Computed values

At the PBEsol level, the (001) surface plane of LaSe2 in P2_1/c, #14 (8.4 Å thick) shows an IP of 4.91 eV. According to SOGGA, the (11-20) surface plane of WTi2SiC4 in P3m1, #156 (4.8 Å thick) has an IP of 4.15 eV. According to rev-vdW-DF2, a two-dimensional (2D) nanosheet of Ti2SnPtSe8 in C2/m, #12 (2 monolayers) has an IP of 5.53 eV. According to r2SCAN, the (001) surface plane of Ca2BiF in P4/nmm, #129 (8.8 Å thick) has an IP of 3.23 eV. At the rVV10 level, the (100) surface plane of PbBiO2F in P2_1/m, #11 (12.3 Å thick) shows an IP of 5.43 eV. At the HSE06 level, the (010) surface plane of Pb5SSe2Te2 in C2/m, #12 (6.6 Å thick) shows an IP of 4.49 eV. At the HISS level, a two-dimensional (2D) nanosheet of Pt2S3Se shows an IP of 7.11 eV. According to r2SCAN, the (110) surface plane of In2SeS in Pmn2_1, #31 (11.4 Å thick) has an IP of 5.77 eV. At the rev-vdW-DF2 level, the (111) surface of Rb2PdI6 in Fm-3m (12.8 Å film) shows an IP of 5.40 eV. At the vdW-DF2 level, the (010) surface plane of SnZnO2 in Pm, #6 (5.1 Å thick) shows an IP of 5.38 eV. At the r²SCAN+D3(BJ) level, the (11-20) surface plane of Ga5NP3As in R3m, #160 (5.6 Å thick) shows an IP of 5.41 eV. At the TM level, the (110) surface plane of Tl2ZrBr6 in C2/m, #12 (11.9 Å thick) (remark: doubtful: the cells may differ in a second way, such as a distortion that only some of them made, so their differences needn't come from the stated change) shows an IP of 6.84 eV.